Calculated properties

* Ca3As2 (calcium arsenide) (space group R-3c): r2SCAN+rVV10 energy spacing of the two uppermost valence bands 0.02 eV
* Y2TeS2 (space group Immm): r2SCAN+rVV10 energy spacing of the two uppermost valence bands 0.23 eV
* Cs2CaMgAs2 (space group P-4m2): r2SCAN+rVV10 energy spacing of the two uppermost valence bands 0.00 eV
* As2Cu3FrK2 (space group R-3m): r2SCAN+rVV10 energy spacing of the two uppermost valence bands 0.00 eV
* BaLi2S4Zr (space group I-42m): r²SCAN energy spacing of the two uppermost valence bands 0.31 eV
* C7H7N13O7 (space group P-1): r2SCAN+rVV10 energy spacing of the two uppermost valence bands 0.01 eV
* O9Sb2Sr4 (space group P2_1/c): r²SCAN energy spacing of the two uppermost valence bands 0.00 eV
* C12H21N2NaS (space group P-1): r2SCAN+rVV10 energy spacing of the two uppermost valence bands 0.08 eV
* C4H2Cl2O3 (space group P-1): r2SCAN+rVV10 energy spacing of the two uppermost valence bands 0.00 eV
* Cs2RbPO4 (space group Imm2): r²SCAN energy spacing of the two uppermost valence bands 0.00 eV
* CdMgO2 (space group Cm): r²SCAN energy spacing of the two uppermost valence bands 0.13 eV
* La2GeBrCl (space group P3m1): r2SCAN+rVV10 energy spacing of the two uppermost valence bands 0.00 eV